DFT results

PBEsol ΔSCF on r2SCAN+rVV10 geometries predicts that a P atom (bonded to 3 Ru of the surface) of reacted PH3 (split into P (on Ru) and 3 × H (on Ru)) on adsorbate-free Ru(0001) (coverage 0.99 per nm²) (remark: not checked against measurements; other products may be lower) has a phosphorus 2p3/2 core-electron binding energy shift (ΔCEBE) from P bonded to 3 H in gaseous PH3, after addition of the work function of the surface without adsorbate of -3.46 eV. rev-vdW-DF2 gives cyclo[CH(SiI3)CHCHCHCH](ads) on Mo3Si(110), Si-terminated (remark: this method missed its lab check on binding energies) a Gibbs adsorption energy within the harmonic approximation at 200 °C and 10 Pa of -0.90 eV, a Gibbs adsorption energy within the harmonic approximation at 300 °C and 10 Pa of -0.61 eV and a Gibbs adsorption energy within the harmonic approximation at 400 °C and 10 Pa of -0.32 eV. r²SCAN predicts that an In atom (bonded to 6 O; 3.81 Å from the defect) at interstitial H (charge -1; as a hydroxyl; nearest metals In at 2.6 Å, In at 2.6 Å, Ga at 2.7 Å, Zn at 2.8 Å and In at 3.1 Å) in amorphous 3:1:2 indium-gallium-zinc oxide (remark: such values missed their lab check, which had only other elements; a learned potential made the glass; it may ionize in a larger cell; metals trap two of the electrons, and in HSE06 such forms are almost never as stable as charge +1) has an indium-115 quadrupolar coupling C_Q of 270 MHz and an electric-field-gradient (EFG) asymmetry η of 0.85. r²SCAN gives H-substituted ZnO (P63mc, O-site dopant fraction 6.25%, dopant concentration 2.6×10²¹ cm⁻³) (periodic array of neutral dopants, at the undoped r2SCAN lattice, site symmetry 3m) (remark: not checked against measurements; another form is close in energy, and other methods may prefer it) an average distance from H to its nearest neighbors of 2.014 Å, a shortest nearest-neighbour bond length at the hydrogen atom of 2.007 Å, a d_max(H–NN) of 2.037 Å, a displacement Δr of H relative to the host lattice site of 0.00 Å, an average nearest-neighbor distance of the replaced atom in the undoped crystal of 1.973 Å and a mean stress-free linear lattice strain of 0.175 %. HSE06 ΔSCF on r2SCAN+rVV10 geometries gives a surface F atom (bonded to Al, and to Al of the adsorbate; 0.4 Å above the adsorbate-free surface's top heavy atom) beside intact adsorbed AlEt3 on amorphous Al2O3 surface with F at an areal density of 7.2 atoms/nm² (coverage 0.90 per nm²) (remark: its lab check passed, but had no case like this; one small patch, and a learned potential made the glass; the surface is metastable, as it has a lower form; partly dissociated, with a bond stretched by over 18%; a bond of the surface opens) a F 1s binding energy (referenced to the vacuum level of the adsorbate-free surface, calibrated to one measured line) of 693.63 eV. r2SCAN+rVV10//rev-vdW-DF2 predicts that the surface step TiBr* + H* → Ti* + HBr* over Al-terminated Al3Ti(110) (remark: the same calculation in rev-vdW-DF2 missed its lab check; the program warned about an electronic state; a lower minimum lies just before the saddle; the saddle is mainly another motion than the bond's breaking) has an activation energy relative to the separately adsorbed reactants of 2.55 eV. transition-state theory on optB88-vdW//r2SCAN+rVV10 predicts that the reaction Hf(NEtMe)4 → C12H31HfN4* + H* (by C-H scission; Hf(NEtMe)4 = tetrakis(ethylmethylamido)hafnium) on clean copper (100) surface (1.01 nm² cell, gas at 10 Pa) (remark: r2SCAN+rVV10 missed its lab check on sticking probabilities; crowded by its periodic images; with estimated vibrations) has an Arrhenius activation energy of the surface reaction starting from the adsorbed state at 250 °C of 1.02 eV, a log10 k_fwd (k_fwd in s⁻¹, adsorbed reactant) at 250 °C of 2.6, a log kb (base 10, backward reaction, s⁻¹) at 250 °C of 5.5 and a base-10 logarithm of the reactive sticking coefficient, 250 °C of -3.2. r2SCAN ΔSCF on r2SCAN+rVV10 geometries predicts that an O atom (in O3Ru; bonded to Ru, and to Si of the surface) of reacted RuO4 (split into O3Ru (on Ge and Si) and O (on Si)) on dimerized (100) surface of Si0.5Ge0.5 with (2×1) periodicity and one hydrogen atom adsorbed on each dimer atom (coverage 0.82 per nm²) (remark: its lab check passed, but had no case like this; one random arrangement of the alloy; other products may be lower) has an O 1s binding energy (referenced to the vacuum level of the adsorbate-free surface, calibrated to one measured line) of 535.18 eV. HISS gives holes self-trapped as a peroxide in the +2 charge state in amorphous indium gallium oxide (In:Ga atomic ratio 3:1) (on atoms within a few Å of an O site at the top of the valence band, originally bonded to Ga at 2.03 Å, In at 2.08 Å, In at 2.08 Å, Fermi level at the conduction band minimum, against the perfect film) (remark: a learned potential made the glass; not checked against measurements, and a related check on crystals missed; one site in one model) a formation energy in charge state +2 of 3.15 eV. ωB97M-V//r2SCAN+rVV10 gives the reaction [C4H10O3P]H* + Hf(NEtMe)4 → [C4H10O3P]Hf(NEtMe)3* + HNEtMe (Hf(NEtMe)4 = tetrakis(ethylmethylamido)hafnium) at a full inhibitor layer of butylphosphonic acid (bound by BuPO3H2 + OH* → PC4H10O3* + H2O; 3.3 per nm²) on amorphous HfO2 with 6.7 OH/nm² (1.19 nm² cell) (remark: not checked against measurements; from a constrained structure, not a true saddle; one patch of a glass that a learned potential made) a transition-state energy relative to the separated reactants of -0.37 eV and a ΔE‡ (from the adsorbed state) of 0.53 eV. r²SCAN predicts that an In atom (with a share of the trapped electrons; neighbours O at 2.08, 2.14, 2.26, 2.31 and 2.51 Å; nearest metal Zn at 2.89 Å; 1.88 Å from the defect) at an O vacancy (charge 0; the missing O was bonded to 2 In and 2 Zn; nearest metals Zn at 1.5 Å, Zn at 1.9 Å, In at 1.9 Å, In at 2.4 Å and Ga at 3.5 Å) in a-InGaZnO4 obtained at a quenching rate of 270 K ps⁻¹ (remark: not checked against measurements; a learned potential made the glass; with the core hole its sign may differ) has an initial-state In 1s core-level shift (CLS) from the mean In binding energy in the defect-free film of 0.07 eV and an initial-state In 1s core-level binding energy shift relative to the same atom in the defect-free structure of 0.44 eV. r2SCAN-D4//ωB97X-D3(BJ) gives the gas-phase dissociative electron attachment e⁻ + Ir(dmae)2 → Ir(dmae) + dmae⁻ (dmae: 2-dimethylaminoethoxo) (remark: not checked against measurements) a minimum energy thermochemically required for the reaction at 0 K of 4.08 eV. transition-state theory with Eckart tunneling on CCSD(T)//ωB97X-D3(BJ) predicts that the gas-phase ligand exchange PtCl2(CO)2 + SiH2Cl2 → PtHCl(CO)2 + SiHCl3 (remark: not checked against measurements; its basis overbinds saddles with such heavy atoms, so the barrier is probably too low) has a log10 rate constant (cm3 molecule-1 s-1, 100 °C, high-P limit) of -30.3, a log10 rate constant (cm3 molecule-1 s-1, 200 °C, high-P limit) of -27.1, a log10 rate constant (cm3 molecule-1 s-1, 300 °C, high-P limit) of -25.0 and a log10 rate constant (cm3 molecule-1 s-1, 400 °C, high-P limit) of -23.5. rev-vdW-DF2 predicts that the reaction Rh(acac)(CO)2* → Rh(CH3C(O)CHC(CH2)O)(CO)2* + H* on Rh(111) precovered with 10.2 H per nm² (1.57 nm² cell, acac: acetylacetonate) (remark: this method missed its lab check on clean surfaces' barriers) has an intrinsic activation energy of the surface step, from the adsorbed reactant of 0.43 eV, an apparent activation barrier, referenced to the gas-phase reactant of -2.48 eV and a coverage-induced shift of the transition-state energy from its clean-surface value, both relative to the gas phase of 0.44 eV. PBEsol on r2SCAN geometries gives the I1 stacking fault on (0001) in Sc (P63/mmc) (remark: not checked against measurements) a fault energy per unit area of 77.9 mJ/m². r2SCAN+rVV10 gives the etch step (*O)3Si(OH) + HF(g) → (*O)3SiF + H2O(g) (HF replacing OH) on OH-covered SiO2 (101) surface (α-cristobalite model) with 4.9 (Si-O)3Si-OH groups per nm² (1.63 nm² cell) a Bader charge of the reacting Si atom in the activated complex of 3.37 e, a Bader charge of the reacting O atom in the activated complex of -1.43 e, a Bader charge of the reacting F atom in the activated complex of -0.80 e and a Bader charge of the reacting H atom in the activated complex of 0.69 e. rev-vdW-DF2 gives Al(dmap)(CH3)2 adsorbed on Al-terminated θ-CuAl2(001) precovered with 10.9 O per nm² (1.83 nm² cell, dmap: 1-dimethylamino-2-propoxide) (remark: the surface itself rearranges; the layer rearranges into a lower form than its reference) an intramolecular C–O bond length of the adsorbed species of 1.43 Å and a r_max(C–N), adsorbate-internal bonds of 1.52 Å. HSE06 on r2SCAN geometries predicts that an O atom (neighbours Ga at 1.86 Å (which has 3 O), Ga at 1.91 Å (4 O), In at 2.11 Å (5 O); 2.32 Å from the defect) at an O vacancy (charge +1; the missing O was bonded to 1 In, 1 Ga and 1 Zn; nearest metals Ga at 1.7 Å, Zn at 2.0 Å, In at 2.5 Å, Ga at 3.1 Å and In at 3.5 Å) in amorphous 1:3:2 indium-gallium-zinc oxide (remark: a learned potential made the glass; this form is never the stable one in HSE06) has an integrated s spin density within the atom's PAW sphere of 0.008 electrons and a p-orbital spin population in the atom's PAW sphere of 0.044 electrons. PBEsol + Boltzmann transport with a constant mean free path gives Mo2Ni6P3 (Pmmn) (r2SCAN structure, axes a < c < b) (remark: the same calculation in r2SCAN missed its lab check) a Hall carrier concentration nH at 295 K (from the magnitude of the mean RH) of 1.28 ×10²² cm⁻³ and a μH/λ at 295 K (mean free path λ in nm) of 2.25 cm² V⁻¹ s⁻¹. r2SCAN-D4/SMD//B3LYP-D4 with no outer waters gives the aqueous conversion of [MoO2(C6H5O7)(OH)]²⁻ (distorted octahedral, singlet, ligand bound by 1 alcohol O and 2 carboxyl O, protonated at carboxyl O) to [MoO2(C6H5O7)(OH)(H2O)]²⁻ (octahedral, singlet, ligand bound by 1 alcohol O and 1 carboxyl O, protonated at carboxyl O) (balanced by liquid water; ligand, in any protonation state: citrate) (remark: not checked against measurements) a standard ΔG at 25 °C of 32.6 kJ mol⁻¹. r2SCAN-D4//ωB97X-D3(BJ) gives gaseous Mo(acac)2 (name: bis(acetylacetonato)molybdenum) (remark: not checked against measurements; an electronic state is unsure) an ionization energy without geometry relaxation of 6.34 eV. ωB97X-D3(BJ) gives the first-order saddle point along the gas-phase oxidative-addition pathway from Co(CO)2(NO) + CH3OH to CoH(CH3O)(CO)2(NO) (singlet path) (remark: spin-contaminated) a length of the O-H bond being cleaved of 1.67 Å, an O-H Mayer bond order (breaking bond) of 0.17, a Co-O distance (forming bond) of 1.95 Å, a Mayer bond order of the developing cobalt–oxygen bond of 0.66, a Co-H distance (forming bond) of 1.45 Å and a Mayer bond order of the developing cobalt–hydrogen bond of 0.66. HSE06 on r2SCAN geometries gives a Ga atom (bonded to 4 O; 3.93 Å from the defect) at an O vacancy holding two H (charge 0; as two H on metals; the missing O was bonded to 2 Ga and 1 Zn; nearest metals Ga at 1.8 Å, Zn at 2.0 Å, Zn at 2.5 Å, Zn at 2.6 Å and Zn at 3.5 Å) in amorphous Ga-Zn oxide (Ga:Zn = 1:2) (remark: such values missed their lab check; a learned potential made the glass; includes a lasting rearrangement of the glass) a nuclear quadrupole coupling constant C_Q of ⁷¹Ga of 15.0 MHz. scalar-relativistic r2SCAN predicts that the isolated neutral Ga–Ta diatomic system (lowest electronic state found, relative to the separate atoms) (remark: not checked against measurements) has an interatomic potential energy U(r) at r = 0.8 Å of 447.4 eV and an interatomic potential energy U(r) at r = 0.9 Å of 269.7 eV. ωB97X-D3(BJ) gives gaseous BCl2(NMe2)⁻ (doublet, anion of: dichloro(dimethylamino)borane) (remark: the ion is at best metastable) a net Hirshfeld charge on the B atom of -0.10 e, a Hirshfeld atomic charge of each Cl of -0.28 e, a net charge on the dimethylamino ligand from Hirshfeld population analysis of -0.35 e, a B Hirshfeld spin population of 0.61, a Hirshfeld spin population per Cl atom of 0.10 and a Hirshfeld spin on the dimethylamide ligand of 0.19. r²SCAN gives V_N defect in the interface region of Al2O3 on GaN(0001) (1.5 Å into the GaN from interface 1, the Ga face, (0001), of GaN against Al2O3, total charge +2, reaction: H in the N vacancy → the vacancy + H on a nearby anion) (remark: one path at one site in one model; not checked against measurements) an energy barrier from the initial state to the transition state of 1.21 eV, a backward barrier of 1.06 eV and a reaction energy of 0.15 eV. ωB97M-V/SMD//B3LYP-D4 predicts that the cleavage of the Si–O bond in the Ga silicate model cluster Si(OH)3-OGa(OH)2(H2O) by aqueous HF2⁻ (3 further explicit waters, etchant at 1 mol/L, associative path) (remark: this method missed its lab check; includes the metal's uptake of water; the metal may hold too few waters; forms with a further bridge, which can be much lower, were left out) has a ΔE_elec of the product complex vs. separated reactants of -94.7 kJ mol⁻¹. HSE06 predicts that Nb substituting for Mo adjacent to V_Te in free-standing monolayer 2H-MoTe2 (remark: the defect holds the carrier little better than the perfect sheet does; such values missed their lab check) has a (1-/2-) charge transition level above the VBM of 1.78 eV, a (1-/2-) charge transition level below the CBM of -0.21 eV and a (-1/-2) transition level referenced to vacuum of -3.44 eV. ωB97M-V//ωB97X-D3(BJ) predicts that the reactant complex of the gas-phase reaction Hf(N(CH3)2)3Cp + cyclo[OSiH2OSiH2] → Hf(OSiH2OSiH2N(CH3)2)(N(CH3)2)2Cp (singlet; second reactant: a molecular model of a siloxane ring of two Si; surface modeled: silica) (remark: not checked against measurements) has a ΔH(298 K) relative to separated reactants of -71.8 kJ mol⁻¹. PBE0-D3(BJ) predicts that the gas-phase reaction [Be(OEt)2]2 → 2 Be(OEt)2 (remark: not checked against measurements) has a reaction enthalpy for dissociation at 298 K of 239.6 kJ mol⁻¹ and a ΔS_rxn at 298 K and 1 bar of 224 J/(mol K). RPBE predicts that Mo_Al–V_Al defect complex in Al8Mo3 (C2/m) (cell with β = 101°) (remark: not checked against measurements) has a pair binding energy (Al vacancy and Mo on Al's site, positive means attraction) of 1.16 eV. PBEsol gives 4H-CSi (4H polytype, hexagonal (h) Si site) a smallest eigenvalue of the on-site force-constant matrix of Si of 24.6 eV/Å², an intermediate principal on-site spring constant k_mid of silicon of 25.3 eV/Å² and a Si self-force constant along the stiffest principal axis of 25.3 eV/Å².